Simulation summary

Task: estimate the DFT (LDA) result for the 8-formula-unit perovskite SrHfO3 cell containing 2 Y in place of Hf and 1 vacant O site (lowest arrangement found, stress-free, space group Pm, pseudocubic axes a ≤ b ≤ c, single domain at 0 K and fixed strain) (remark: the same calculation in r2SCAN+rVV10 missed its lab check).
Answer: ⟨ε_s⟩ 27.4, static dielectric constant ε_0 in the a direction 33.0, static permittivity ε_b 24.1 and zero-frequency relative permittivity for E ∥ c 25.0

Q: What does r2SCAN+rVV10 give for (benzene)(1,3-cyclohexadiene)ruthenium adsorbed on TiN(111), with a full layer of O in the places of the next N (coverage 1.08 per nm², intact) (remark: not checked against measurements; an idealized termination; a bond of the surface opens)?
A: The adsorption energy, negative when adsorption is favourable is -0.84 eV.

Q: What does LDA on PBEsol geometries give for a-Pd2Si (melt-quenched) (remark: a learned potential made the glass)?
A: The g(E_F) is 0.31 states/(eV atom) and the energy above the P-62m crystal is 0.155 eV/atom.

Task: estimate the ωB97M(2) with measured sublimation enthalpies result for the reaction Mo((CH3)3CN)2Cl2(g) + 2 AlH3(N(CH3)3)(g) → Mo(s) + 2 AlCl(g) + 3/2 CH3C(CH2)CH3(g) + 2 N(CH3)3(g) + 2 HCN(g) + 5 H2(g) (remark: the same calculation in ωB97M-V missed its lab check).
Answer: heat of reaction at 298 K (ΔH) 5.72 eV

Q: What does PBEsol ΔSCF on r2SCAN+rVV10 geometries give for a Cl atom (in Cl3Hf; bonded to Hf; Cl-Hf 2.33 Å) of reacted HfCl4 (split into Cl3Hf (on Al and Ru) and Cl (on Al and Ru)) on clean RuAl(110) surface (coverage 1.00 per nm²) (remark: its lab check passed, but had no case like this; other products may be lower)?
A: The binding energy E_b of the chlorine 2p3/2 level with respect to the Fermi energy after calibration to one experimental line is 198.56 eV.

Q: What does PBEsol + Boltzmann transport with a constant mean free path give for TaPtTe5 [Cmcm, no. 63] (r2SCAN structure, axes a < b < c) (remark: not checked against measurements; without dispersion, so weakly bound layers or chains may lie too far apart)?
A: The three-axis-averaged transverse orbital Δρ/ρ(0) at Bℓ = 100 T nm (ℓ the mean free path) is 2.7 %, the three-axis-averaged transverse orbital Δρ/ρ(0) at Bℓ = 1000 T nm (ℓ the mean free path) is 60 %, the three-axis-averaged longitudinal orbital magnetoresistance at Bλ = 100 T·nm is 1.2 % and the three-axis-averaged longitudinal orbital magnetoresistance at Bλ = 1000 T·nm is 13 %.

Q: What does r2SCAN+rVV10 give for a gain peak (mostly the symmetric N-H stretch of hydrogen-bonded NH2 bonded to Si) in the infrared difference spectrum (after less before, reacting groups only, field normal to the surface, 20 cm-1 line width) of the step N-H* + HfCp(NMe2)3 → N-Hf(C5H5)(NMe2)2* + HNMe2 on (0001)-oriented β-Si3N4 with 6.0 NH2 and 6.0 NH surface species per nm² (1.5 nm² cell) (remark: such values missed their lab check in r2SCAN+rVV10; the product may have lower forms)?
A: The ω_harm is 3438 cm⁻¹.

Task: estimate the PBEsol on r2SCAN geometries result for slip by 1/3[-12-10] on the (10-10) plane in Ru [P63/mmc, no. 194] (under 3% compressive strain along the plane's normal, counting the work against that constant stress) (remark: not checked against measurements).
Answer: unstable stacking energy, atoms relaxed laterally as well as along the fault normal 1572 mJ/m²

Q: What does PBEsol on rescaled r2SCAN geometries give for a free-standing [110] NW (diameter 0.78 nm) of NbP [I41md, no. 109] (14 atoms per repeat, as Nb7P7) (remark: this method missed its lab check on elements' work functions)?
A: The work function Φ is 4.07 eV.

Q: What does HSE06 on r2SCAN+rVV10 geometries give for t-phase HfO2 (space group P42/nmc) with 6.25 cation% Si (clamped to the polar phase's (001) plane at 0% biaxial strain, in its own lowest orientation, one quasi-random Hf30Si2O64 cell) (remark: not checked against measurements; the tetragonal cell is distorted, and is tetragonal only on average)?
A: The theoretical E_g (counting any defect levels) is 6.26 eV.

Task: estimate the DFT (r2SCAN) result for O interstitial in amorphous In-Ga-Zn-O (In:Ga:Zn = 3:1:1) (at a site where it rests at charge 0 as a peroxide ion, with O bonded to Ga at 1.97 Å, In at 2.19 Å, and O bonded to Zn at 2.01 Å, In at 2.20 Å, Fermi level at the conduction band minimum, against ½O2) (remark: a learned potential made the glass; not checked against measurements, and a related check on crystals missed; a single hole may be bound too weakly; one site in one model; a lower form of another sort isn't counted).
Answer: formation energy at charge -1 0.93 eV

Task: estimate the r2SCAN-D4/SMD//B3LYP-D4 result for Sn–O bond cleavage in Sn(OH)3-OSn(OH)3 (a cluster model of SnO2) by NH3 in aqueous solution (3 further explicit waters, etchant at 1 mol/L, a path on which the metal first binds the new group) (remark: this method missed its lab check; the change with temperature is unreliable; the metal has fewer neighbors than in many solids, so may react far more easily than its film; the metal may hold too few waters; ωB97M-V's barriers on metals are below measured ones; forms with a further bridge, which can be much lower, were left out).
Answer: log10 of the Eyring rate constant per bond (s⁻¹) at 80 °C and 1 M etchant 4.1